First-principles data

According to PBEsol, trigonal Cd2ZnS2Se (P3m1) (remark: without LO-TO splitting) has a top zone-centre optical mode of 302 cm⁻¹.
At the PBEsol level, monoclinic In2GaAlO6 (Cm) (+1% biaxial strain in the (010) plane, other dimensions held) shows an electron band mass of 0.22 m_0.
According to HSE12, monoclinic lanthanum pyrosilicate (C2/m) (on the lattice of Gd2Si2O7) has a computed direct gap Eg,dir of 7.159 eV.
At the MACE-MPA-0 (machine-learned potential) level, BaC4O4 (I41/amd) shows a C11 of 79.69 GPa, a C12 of 7.57 GPa, a C13 of 29.52 GPa, a C33 of 138.4 GPa and a C44 of -0.46 GPa.
At the rVV10 level, CCl3F3Si (C2/m) (at 3 GPa) (remark: without LO-TO splitting) shows a top zone-centre optical mode of 1150 cm⁻¹.
At the LDA level, trigonal Cu5Co7 (P3m1) shows a N(E) within ~0.4 eV of EF of 0.962 states/eV per atom, a spin polarization P close to the Fermi level of -48.20 % and a largest local magnetic moment (spin contribution) of 1.552 Bohr magnetons.
According to HSE06+BSE, rhombohedral AlGaO3 (R3c) has a refractive index at 589 nm including excitonic effects of 1.981.
According to PET-OMat-S (machine-learned potential), tetragonal ordered Sn0.25Ge0.75 (I-42d) has a volume per atom of 27 Å³/atom.